DFT results

formula  case  functional  remark  result
amorphous Ni60Nb40 with one Nb atom replaced by Mo  average over sites  PBEsol on r2SCAN geometries  not checked against measurements; a learned potential made the glass; only 2 sites gave a value; sites were chosen for an easy hop of the host's atom  migration barrier into a neighboring Nb vacancy 1.22 eV
amorphous NbN with one Nb atom replaced by Ir  average over sites  r2SCAN  not checked against measurements; a learned potential made the glass; some hops end in hardly any well; some hops don't start from their lowest state; sites were chosen for an easy hop of the host's atom  migration barrier into a neighboring Nb vacancy 1.25 eV
amorphous NbN with one Nb atom replaced by W  average over sites  RPBE on r2SCAN geometries  not checked against measurements; a learned potential made the glass; the electronic state varies in some hops; sites were chosen for an easy hop of the host's atom  migration barrier into a neighboring Nb vacancy 1.52 eV; vacancy-mechanism activation energy referenced to Nb self-diffusion, ΔEm − Eb with Eb positive for attraction 0.13 eV